DFT results

Within r²SCAN+rVV10, VNi3(001) grown on ScNbO4(010) (remark: this method failed a lab check: work of separation) is found to have a work of separation of 2.46 J/m².
I-42d AgInS2(110) on P-4m2 AlInAs2(112) [zincblende (110)], fit 2 was studied in r²SCAN+rVV10, where its work of separation equals 1.38 J/m², its shortest distance across equals 2.28 Å and its interface dipole equals 0.21 eV.
Mo3B2(100) grown on MnF2(101) was studied in r²SCAN+rVV10 (remark: this method failed a lab check: work of separation), where its work of separation equals 1.31 J/m².
Within r²SCAN+rVV10, PtF4(010) grown on monoclinic Ga2O3(100) is found to have a work of separation of 0.27 J/m², a shortest distance across of 2.02 Å and an interface dipole of 2.14 eV.
BaHBr(001) grown on hexagonal GaN(10-10) was studied in r²SCAN+rVV10, where its work of separation equals 0.37 J/m², its shortest distance across equals 2.64 Å and its interface dipole equals -0.34 eV.
Within r²SCAN+rVV10, CeO2(110) grown on Ga2AsP(100) [zincblende (110)] is found to have a work of separation of 1.56 J/m², a shortest distance across of 1.90 Å and an interface dipole of -1.84 eV.
Co2FeAl(110) grown on AlInP2(100) [zincblende (110)] was studied in r²SCAN+rVV10 (remark: this method failed a lab check: work of separation), where its work of separation equals 2.59 J/m².
Within r²SCAN+rVV10, MoP(10-11) grown on Ba3TiS5(001) (remark: this method failed a lab check: work of separation) is found to have a work of separation of 1.06 J/m².
P6/mmm YCu5(11-21) on R-3m RbTbSe2(10-14) was studied in r²SCAN+rVV10 (remark: this method failed a lab check: work of separation), where its work of separation equals 1.14 J/m².
Pnnm CaBr2(110) on Pmn21 Cu2CdSiS4(110) was studied in r²SCAN+rVV10, where its work of separation equals 0.24 J/m², its shortest distance across equals 2.68 Å and its interface dipole equals 0.51 eV.
BAs(110) grown on BaMg2Bi2(0001) was studied in r²SCAN+rVV10, where its work of separation equals 0.53 J/m², its shortest distance across equals 2.27 Å and its interface dipole equals 1.38 eV.
Within r²SCAN+rVV10, CuZn(110) on Al-ended Ti2AlC(0001) (211 MAX structure) is found to have a work of separation of 2.66 J/m², a work of adhesion (at most twice the metal's surface energy) of 2.66 J/m², a contact angle of 50 degrees and a spacing of 2.04 Å.
Within r²SCAN+rVV10, P-3m1 TiS2(0001) on F-43m TbNiSb(110) is found to have a work of separation of 1.31 J/m², a shortest distance across of 2.27 Å and an interface dipole of 2.30 eV.
Within r²SCAN+rVV10, Pd13Te3(100) grown on LaMg(100) is found to have a work of separation of 3.90 J/m², a shortest distance across of 2.57 Å and a contact potential of 2.32 eV.
Within r²SCAN+rVV10, 1T'-MoTe2(001) grown on Po(110) is found to have a work of separation of 0.36 J/m², a shortest distance across of 3.12 Å and a contact potential of 0.20 eV.
Within r²SCAN+rVV10, P4/mmm FePt(101) on Pm-3m Sr3SnO(111) is found to have a work of separation of 2.49 J/m², a shortest distance across of 2.80 Å and a contact potential of 1.88 eV.
Within r²SCAN+rVV10, Cmcm ZrSi2(010) on P21212 Pd7Se4(100) is found to have a work of separation of 3.31 J/m², a shortest distance across of 2.30 Å and a contact potential of -0.92 eV.
the Al(001)/anatase-structured TiO2(001) interface was studied in r²SCAN+rVV10 (remark: this method failed its lab check), where its work of separation equals 1.16 J/m², its work of adhesion (at most twice the metal's surface energy) equals 1.16 J/m² and its contact angle equals 92 degrees.
MoC(10-10) grown on ZnIn2Te4(100) was studied in r²SCAN+rVV10 (remark: this method failed a lab check: work of separation), where its work of separation equals 1.07 J/m².
Within r²SCAN+rVV10, Au(001) on ZrO2(001) (tetragonal zirconia structure) (remark: this method failed a lab check: a work of adhesion's change between two substrates) is found to have a work of separation of 0.65 J/m², a work of adhesion (at most twice the metal's surface energy) of 0.65 J/m² and a contact angle of 122 degrees.
Ta4N5(100) grown on YSi(001) was studied in r²SCAN+rVV10, where its work of separation equals 2.36 J/m², its shortest distance across equals 1.99 Å and its contact potential equals 0.16 eV.
Ti6O(10-11) grown on SiC(110) (F-43m) was studied in r²SCAN+rVV10 (remark: this method failed a lab check: work of separation), where its work of separation equals 4.29 J/m².
Within r²SCAN+rVV10, PrScO3(100) grown on ZnAl2O4(110) is found to have a work of separation of 2.98 J/m², a shortest distance across of 1.79 Å and an interface dipole of -1.46 eV.
Within r²SCAN+rVV10, Na3OCl(100) grown on Cu2ZnGeTe4(001) is found to have a work of separation of 1.09 J/m², a shortest distance across of 1.81 Å and an interface dipole of -1.93 eV.